Simulation summary

tetragonal intermetallic Sr₂RhTl₇ (P4mm, no. 99) by r2SCAN -> formation energy from the elements -0.21 eV/atom
hexagonal LuPtSi (lutetium platinum silicide) (P6̄m2, no. 187) by PBEsol -> formation energy from the elements -1.16 eV/atom